DFT results

According to MACE-MPA-0 (machine-learned potential), La₂Hf₂O₅Se₂ (I4/mmm) has a B0 of 99 GPa. According to OFR2, an In-for-Ag substitution (InAg) in MoPd₉Ag₂ (P4/mmm) (1 of 4 replaced) has a ΔE_sub of -1.77 eV. At the DFT-HSE06 level, a neutral vacancy on the Ru sublattice (VRu) (site 3 of 7) in Ti₃Ta₂Nb₂Ru₇ (Pm) (pure-element reservoirs, 28-atom supercell) (remark: doubtful: it includes the strain energy of another functional's geometry) shows a formation enthalpy of 2.97 eV. According to DFT-PBEsol, Ni₈Cu₃ (C2/m) has a cell length a of 7.797 Å, a b of 3.487 Å, a lattice parameter c of 8.897 Å, a ρ of 9.396 g cm⁻³, an average nearest-neighbor distance ⟨dNN⟩ of 2.443 Å and a conventional unit cell angle β of 105.3 degrees. According to DFT-HSE06, a (110) slab of NbWMo (C2/m) (film 7.8 angstroms in thickness) (remark: doubtful: it includes the strain energy of another functional's geometry) has an E_surf of 3.49 J/m^2. According to DFT-HSE06, Au substituting for Ni in CoNi2Al4 (R-3m) (1 in 8) has a density of states within about 0.4 eV of the Fermi energy of 0.190 states/eV per atom. According to r2SCAN+D4, ordered Mg₀.₅Cd₀.₅S (P4̄m2) has a theoretical E_gap of 2.51 eV. According to HSE03, a (110) slab of B2 ScCo (film 6.5 angstroms in thickness) has a highest spin moment of any atom of 1.658 μ_B. At the DFT-r2SCAN level, a neutral As vacancy (site 2 of 2) in Y6As3TeS2 (C2/m) (36-atom cell) shows a mean outward relaxation of the nearest neighbours around the defect of 0.082 Å and a maximum displacement of a host atom from its unrelaxed position of 0.139 Å. According to DFT (LDA), Sr₂AlPbBi₄ (Pmma) has a theoretical E_gap of 0.00 eV. At the DFT-HSE06 level, a (112̄0) slab of KCrO₂ (P6₃/mmc) (film 6.1 angstroms in thickness) (remark: not the ground state) shows a highest spin moment of any atom of 2.616 μ_B. At the DFT-HSE06 level, a neutral vacancy on the Bi sublattice (VBi) in Pd₆ZnBi (P4/mmm) (pure-element reservoirs, 32-atom supercell) (remark: doubtful: it includes the strain energy of another functional's geometry) shows a formation enthalpy of 3.30 eV. At the MS-B86bl level, a neutral Ta-on-Mn antisite in TaMnIr2 (P4/mmm) (32-atom cell) shows a density of states within about 0.4 eV of the Fermi energy of 0.650 states/eV per atom, a spin polarisation near the Fermi level of -25.22 %, a net μ_spin per cell of 12.97 μ_B and a highest spin moment of any atom of 2.529 μ_B. At the DFT-r2SCAN level, a neutral In-on-Sn antisite (InSn) in Sr₂InSn (Fm3̄m) (pure-element reservoirs, 32-atom supercell) shows a formation enthalpy of 0.20 eV. According to SCAN, Hf substituting for Sc (next to 5 Br and 1 Co) in Sc7CoBr12 (R-3) (14.3% Hf) has a theoretical largest energy gap near the Fermi level of 1.496 eV and a theoretical highest occupied to lowest unoccupied eigenvalue gap of 0.535 eV. At the r2SCAN+rVV10 level, a neutral Cu-on-In antisite (CuIn) in CuInS₂ (R3m) (28-site supercell) shows a theoretical highest occupied to lowest unoccupied eigenvalue gap of 0.000 eV. According to DFT-HSE06, YS2 (C2/m) has a theoretical largest energy gap near the Fermi level of 2.865 eV and a theoretical highest occupied to lowest unoccupied eigenvalue gap of 2.865 eV. At the DFT-PBEsol level, a (100) slab of CrP (I4₁md) (film 9.0 angstroms in thickness) (remark: doubtful) shows an electron work function of 4.79 eV. According to SevenNet-l3i5 (machine-learned potential), a (101) slab of AgCu₉ (P4/mmm) (film 7.7 angstroms in thickness) has an E_surf of 1.44 J/m^2. According to optPBE-vdW, a (100) slab of Cu₈Se (I4/mmm) (film 7.8 angstroms in thickness) (remark: doubtful: the cells may differ in a second way, such as a distortion that only some of them made, so their differences needn't come from the stated change) has an electron work function of 5.00 eV. At the TASK level, Sc₁₅RuN₁₆ (Im3̄m) shows a density of states within about 0.4 eV of the Fermi energy of 0.144 states/eV per atom, a spin polarisation near the Fermi level of -69.09 % and a highest spin moment of any atom of 0.706 μ_B. According to SevenNet-0 (machine-learned potential), BeHg₃Te₄ (P4̄3m) has an E_form of -0.22 eV atom⁻¹. At the r2SCAN+D3(BJ) level, a Cd-for-Ta substitution (CdTa) in 6H-Ba₄Ta₂O₉ (P6₃/m) (1 of 4 replaced) shows a theoretical largest energy gap near the Fermi level of 3.400 eV and a theoretical highest occupied to lowest unoccupied eigenvalue gap of 0.000 eV. According to B3PW91, a neutral Ge vacancy (next to 4 Ge) in Ge2Si (P31m) (36-atom cell) has a highest spin moment of any atom of 0.000 μ_B. At the DFT-r2SCAN level, Hf substituting for Sc in Sc2MoAl3 (R-3m) (1 in 16) shows a density of states within about 0.4 eV of the Fermi energy of 0.665 states/eV per atom. At the HISS level, a (100) slab of Mg₂Pd (I4/mcm) (film 9.5 angstroms in thickness) shows an electron work function of 3.31 eV. According to DFT-r2SCAN, a neutral Sb-on-Nb antisite (SbNb) in Cr3Si-type Nb₃Sb (32-site supercell) (remark: doubtful: the average over energy may be far from the value at the Fermi level itself, and can even change the other way) has a density of states within about 0.4 eV of the Fermi energy of 0.574 states/eV per atom. At the HISS level, Y₄N₂S₂Se (C2/m) shows a theoretical E_gap of 2.70 eV. At the PBEsol+DMFT level, a neutral vacancy on the O sublattice (VO) (site 2 of 2) in PtNiPb₂O₆ (R3) (40-site supercell) (remark: not the ground state) shows a largest lasting magnetic moment of any d shell in the paramagnetic regime of 1.828 μ_B and a maximum equal-time d-shell moment of 1.885 μ_B. According to DFT-r2SCAN, a (100) slab of BaCuSn₃ (I4mm) (film 4.9 angstroms in thickness) has an electron work function of 3.89 eV. At the mBEEF level, ordered Mg₀.₂Zn₀.₈Se₀.₈Te₀.₂ (Cm) shows an electron band mass of 0.15 m0. According to DFT-PBEsol, an As-for-Sn substitution (AsSn) in Nb₆FeSn₂ (P31m) (1 of 6 replaced) has a density of states within about 0.4 eV of the Fermi energy of 0.748 states/eV per atom.